First-principles data

aqueous reaction of H$_{3}$PO$_{4}$ with BF$_{2}$-OSi(OH)$_{3}$ (a model cluster for borosilicate glass) that breaks the B–O bond, plus 3 explicit H2O, etchant conc. 1 M, proceeding associatively by ωB97M-V/C-PCM//B3LYP-D4 (remark: this method missed its lab check; no saddle was found, so a constrained structure stands in for it) -> Gibbs energy of the second transition state relative to the separated reactants (B-O breaks and H transfer, 25 °C) 50.1 kJ/mol
OH-terminated m-ZrO$_{2}$(001) (7.5 bridging OH nm⁻²), C atom (in C6H17HfN2O; bonded to 3 H and N; one of 2 alike) of the adsorbed product of the step O-Hf(NEtMe)3* + H2O → O-Hf(NEtMe)2(OH)* + HNEtMe (earlier: Hf(NEtMe)4 binds at O-H and loses NEtMe as HNEtMe), surface coverage 0.93 nm⁻² by r2SCAN ΔSCF on r2SCAN+rVV10 geometries (remark: not checked against measurements; the product may have lower forms) -> core-level C 1s binding-energy shift (relative to C bonded to 3 H and N in gaseous Hf(NEtMe)4, a mean over 4 such atoms) -0.61 eV, initial-state part of the C 1s shift (relative to C bonded to 3 H and N in gaseous Hf(NEtMe)4, a mean over 4 such atoms) 0.09 eV, final-state (screening) part of the C 1s shift (relative to C bonded to 3 H and N in gaseous Hf(NEtMe)4, a mean over 4 such atoms) -0.70 eV
α-Ga2O3 (R-3c) with Nb on 6.25% of the Ga sites (2.6×10²¹ cm⁻³), periodic array of neutral dopants, at the undoped r2SCAN lattice, no spin-orbit coupling by TASK on r2SCAN geometries (remark: not checked against measurements) -> calculated mean energy of the majority-spin Nb d level in the gap (above the valence band edge) 4.50 eV, calculated bottom of the majority-spin Nb d level in the gap (above the valence band edge) 4.47 eV, calculated top of the majority-spin Nb d level in the gap (above the valence band edge) 4.54 eV, filling of the majority-spin Nb d level in the gap 100 %, share on Nb of the majority-spin Nb d level in the gap 80 %
In-As bond breaking by OH⁻(aq) in InAs modeled as an In(OH)$_{2}$(H$_{2}$O)-AsH$_{2}$ cluster, hydrolytic alternative pathway (not the lowest found), 6 added explicit waters, etchant concentration 1 M by ωB97M-V/C-PCM//B3LYP-D4 (remark: this method missed its lab check; the vibrations don't confirm a saddle; the metal has fewer neighbors than in many solids, so may react far more easily than its film; the metal may hold too few waters; ωB97M-V's barriers on metals are below measured ones) -> Gibbs energy barrier at 25 °C (largest rise from the reactants or any minimum reached first) 141.0 kJ/mol
(Sr, Ge)-codoped w-AlN with Sr on 4.17% and Ge on 4.17% of cation sites, 0 GPa, one Al$_{44}$Sr$_{2}$Ge$_{2}$N$_{48}$ quasirandom supercell, lowest of the unconstrained ferroelectric switching paths found, 48 formula units by DFT (LDA) (remark: not checked against measurements) -> switching barrier 88.6 meV per formula unit
InP, complex of H in an interstitial position and B substituting for In, charge -1, C3v symmetry, local vibrational mode: the 6th highest of 7 found about its light atoms, in a phonon gap by DFT-r2SCAN (remark: the defect has a further local mode, which wasn't calculated) -> share of the mode's kinetic energy (on a P 2.07 Å from the defect's B, the highest in share of 3 such) 0.26, share of the mode's kinetic energy (on a P 2.07 Å from the defect's B, the 2nd highest in share of 3 such) 0.18, share of the mode's kinetic energy (on a P 2.07 Å from the defect's B, the 3rd highest in share of 3 such) 0.17, share of the mode's kinetic energy (on the defect's B) 0.12
AlN(0001) with 3/4 ML of F (1 ML = one per top-layer Al atom), surface F atom (bonded to Al, and to Ti of the adsorbate; 0.2 Å below the adsorbate-free surface's top heavy atom; one of 2 alike) beside intact adsorbed TiCl4, surface coverage 1.00 nm⁻² by r2SCAN+rVV10 (remark: the slab has an unscreened polarization field; a bond of the surface opens) -> bond length F-Al 1.72 Å, bond length F-Ti (to the adsorbate) 2.02 Å
interstitial H near the interfaces of the HfO$_{2}$/SiO$_{2}$ stack on Si(001), 2.0 Å into amorphous HfO$_{2}$ from interface 3 (the second SiO$_{2}$/HfO$_{2}$ interface), bonded to 1 O at charge +1 and to 2 Hf at charge -1 by DFT-HSE06 (remark: one site in one model; its depth differs with its charge; this method missed its lab check) -> transition level above valence band of Si (+1/-1) 0.41 eV, transition level below conduction band of Si (+1/-1) 0.71 eV, transition level above valence band of amorphous HfO2 (+1/-1) 3.63 eV, transition level below conduction band of amorphous HfO2 (+1/-1) 1.92 eV, transition level above valence band of amorphous SiO2 (+1/-1) 4.27 eV, transition level below conduction band of amorphous SiO2 (+1/-1) 3.20 eV
regular Al-Sn bond near the interface of amorphous Al$_{2}$O$_{3}$ on SnO(001), 0.7 Å into the SnO from interface 1, total charge 0, reaction: Al-Sn + HF → Al-F + H-Sn by HISS + transition-state theory with a kT/h prefactor (remark: one path at one site in one model; may include a change elsewhere in the stack; more than one step, with one saddle converged; not checked against measurements) -> log10 of the zero-point-corrected forward rate per second (at 125 °C) -8.5, log10 of the zero-point-corrected forward rate per second (at 400 °C) 0.5
amorphous In-Zn mixed oxide with a molar In-to-Zn ratio of 1:2, Zn atom (neighbours O at 1.90, 1.91 and 1.93 Å; nearest metal Zn at 2.97 Å; 2.21 Å from the defect) at an O vacancy (charge +2; the missing O was bonded to 3 In and 1 Zn; nearest metals In at 2.2 Å, Zn at 2.2 Å, In at 2.5 Å, In at 2.5 Å and Zn at 3.2 Å) by LAK ΔSCF on r2SCAN geometries (remark: not checked against measurements; a learned potential made the glass; includes a lasting rearrangement of the glass; without the cell's charged background, about 0.2 eV higher per unit of positive charge) -> core-level Zn 2p binding-energy shift (relative to its element's mean in the defect-free film) 0.70 eV
amorphous oxide with a metal composition of In:Ga:Zn = 3:2:1, O atom (neighbours Ga at 1.84 Å (which has 5 O), In at 2.03 Å (5 O), In at 2.15 Å (6 O)), defect-free, melt-quenched sample 4 by DFT-r2SCAN (remark: not checked against measurements; a learned potential made the glass) -> initial-state O 1s binding-energy shift (relative to its element's mean in the defect-free film) -0.31 eV
Ti(CH$_{3}$)Cl$_{3}$* + SiH$_{3}$* → Ti(CH$_{3}$)Cl$_{2}$* + SiH$_{3}$Cl* on the Si/Ti-terminated C54-TiSi$_{2}$(131) surface, Miller indices referred to axes a < b < c by r2SCAN+rVV10//rev-vdW-DF2 (remark: the same calculation in rev-vdW-DF2 missed its lab check; the barrier may be too low, as DFT didn't follow the whole path) -> activation barrier from the separately adsorbed reactants 1.62 eV